DFT results

amorphous Al2O3 with 7.2 OH per nm², butanoic acid adsorbed, 1.11 nm² cell, gas at 10 Pa by transition-state theory on rev-vdW-DF2//r²SCAN+rVV10 (remark: not checked against measurements; one patch of a glass that a learned potential made; the slab has a lower form) -> log10 of the equilibrium fractional coverage by the intact molecule, ignoring reactions (250 °C) -1.5
two-atom system of uncharged Mo and Pt in free space, lowest-energy state found, separate α and β spatial orbitals by scalar-relativistic r²SCAN -> expectation value of S² (0.35 Å apart) 2.00, expectation value of S² (0.4 Å apart) 2.02, expectation value of S² (0.45 Å apart) 2.02, expectation value of S² (0.5 Å apart) 6.00, expectation value of S² (0.6 Å apart) 6.01, expectation value of S² (0.7 Å apart) 6.06
magnesium monoxide (Fm-3m, No. 225), Ga-for-Mg substitution, 1E20 defects/cc, defect charge +1, free-carrier scattering off by HSE06 (partly with r²SCAN force constants) + T-matrix and Boltzmann transport (remark: the same calculation in r2SCAN missed its lab check on dopants that give free carriers; the defect's scattering is probably a little low) -> mean phonon-defect scattering rate (2 THz) 0.37 ns⁻¹, mean phonon-defect scattering rate (3 THz) 2.5 ns⁻¹, mean phonon-defect scattering rate (4 THz) 14 ns⁻¹, mean phonon-defect scattering rate (6 THz) 170 ns⁻¹, mean phonon-defect scattering rate (8 THz) 62 ns⁻¹, mean phonon-defect scattering rate (12 THz) 76 ns⁻¹
HCl/porous h-BN (one molecule, free-standing monolayer, one six-atom ring removed, one H on each of the 6 pore-edge atoms), at the transition state for permeation by r²SCAN+rVV10 -> harmonic wavenumber of the guest with the sheet held still (highest mode) 2770 cm-1, harmonic wavenumber of the guest with the sheet held still (2nd highest mode) 551 cm-1, harmonic wavenumber of the guest with the sheet held still (3rd highest mode) 382 cm-1, harmonic wavenumber of the guest with the sheet held still (4th highest mode) 216 cm-1, harmonic wavenumber of the guest with the sheet held still (5th highest mode) 180 cm-1
gaseous IrS⁺, quintet, cation of: iridium monosulfide by B2GP-PLYP-D3(BJ)//ωB97X-D3(BJ) (remark: the triplet is spin-contaminated, so the true gap may differ much) -> electronic energy of the triplet relative to the quintet 0.49 eV
beta-trisilicon tetranitride (P6$_3$/m, No. 176), N vacancy defect neighboring a B-for-Si substitution, charge -1, spin 1/2, on the N site with 3 Si at a mean 1.73 Å, about Cs symmetry, nucleus: N with 3 Si at 1.73 to 1.74 Å, 4.49 Å from the atom with the most spin, mean of 2 alike by HSE06 (remark: this charge is never the stable one) -> isotropic ¹⁴N hyperfine coupling a 3.01 MHz, axial ¹⁴N hyperfine coupling b (A∥ = a + 2b) 0.19 MHz, quadrupole coupling eQVzz/h of ¹⁴N -2.35 MHz, field-gradient asymmetry η 0.08, net spin on the atom (in its Voronoi cell) 0.005 electrons, net s spin on the atom (in its PAW sphere) 0.001 electrons
the gas-phase dissociative ionization e⁻ + ZrCl3(OiPr) → ZrCl2(OiPr)⁺ + Cl + 2 e⁻ by ωB97M-V//ωB97X-D3(BJ) (remark: not checked against measurements) -> thermochemical threshold energy at 0 K 12.00 eV
decomposition of N$_2$H$_4$* into NH$_2$NH* and H* over Ir(111) with MeCp preadsorbed at 1.2 × 10¹⁴ cm⁻², surface cell area 1.61 nm² by RPBE//rev-vdW-DF2 (remark: the clean surface's cell may differ in width) -> energy of the transition state less that on the clean surface, both relative to the gas 0.29 eV
two-atom system of uncharged P and Ba in free space, head-on approach along the lowest potential curve found, at the stated c.m. energy by scalar-relativistic r²SCAN (remark: not checked against measurements) -> distance of closest approach (at 1 eV) 1.957 Å, distance of closest approach (at 3 eV) 1.860 Å, distance of closest approach (at 10 eV) 1.665 Å, distance of closest approach (at 30 eV) 1.426 Å, distance of closest approach (at 100 eV) 1.127 Å, distance of closest approach (at 300 eV) 0.830 Å
EtI adsorbed on amorphous SiO2 with 4.1 F per nm², adsorbed as the whole molecule, 0.69 per square nanometre by ωB97M-V//r²SCAN+rVV10 (remark: not checked against measurements; one small patch, and a learned potential made the glass; the surface is metastable, as it has a lower form) -> adsorption energy (negative if bound) -0.52 eV
t-phase (P42/nmc) ZrO$_2$ with Gd and Ti dopants on 6.25% and 3.12% of the cation sites and compensating vacancies on 1.56% of the O sublattice, fully relaxed Zr$_{29}$Gd$_2$TiO$_{63}$ supercell, one special quasi-random structure by r²SCAN+rVV10 -> volume per cation site 33.73 Å³
wurtzite ZnO co-doped with Na (8.33% of cation sites) and Y (8.33% of cation sites), 0 GPa, Zn$_{40}$Na$_4$Y$_4$O$_{48}$ quasirandom supercell, single configuration, one polar domain by r²SCAN+rVV10 -> clamped-ion piezoelectric constant e33 -0.57 C/m², internal-strain part of the piezoelectric constant e33 2.17 C/m², clamped-ion elastic constant C33 273 GPa
NbPd$_2$ (Immm, No. 71), (001) surface orientation, in-plane transport direction orthogonal to [100], no grain boundaries, purely diffuse surface scattering by r²SCAN + a Boltzmann size-effect model (remark: not checked against measurements; its bulk resistivity comes from a calculation that missed its lab check) -> square-wire resistivity at 295 K (5 nm wide) 27.6 μΩ cm, square-wire resistivity at 295 K (10 nm wide) 19.0 μΩ cm, square-wire resistivity at 295 K (20 nm wide) 14.7 μΩ cm
t-phase (P42/nmc) HfO$_2$ containing 12.5 at.% Al on a cation basis and compensating V_O on 3.12% of the O sites, with Al successively filling adjacent cation planes parallel to (001) of the polar phase, supercell of Hf$_{28}$Al$_4$O$_{62}$, σ$_{ij}$ = 0 for all components by r²SCAN+rVV10 (remark: not checked against measurements; the tetragonal cell is distorted, and is tetragonal only on average) -> mean optical permittivity 4.46
Si (Fd-3m) with Al on 1.85% of the Si sites (9.2×10²⁰ cm⁻³), periodic array of neutral dopants, at the undoped r2SCAN lattice, no spin-orbit coupling by LAK on r²SCAN geometries (remark: the same calculation in HSE06 missed its lab check) -> calculated change in the band gap (undoped host with as many holes in jellium) 0.019 eV, optical effective mass (undoped host with as many holes in jellium) 0.389 m_e, unscreened plasma energy (undoped host with as many holes in jellium) 1.80 eV
wurtzite AlN with P on 8.33% of the anion sites, stress-free, Al48P4N44 cell, single domain by LDA (remark: not checked against measurements) -> elastic constant C11 356 GPa, elastic constant C12 136 GPa, elastic constant C13 101 GPa, elastic constant C33 349 GPa, elastic constant C44 102 GPa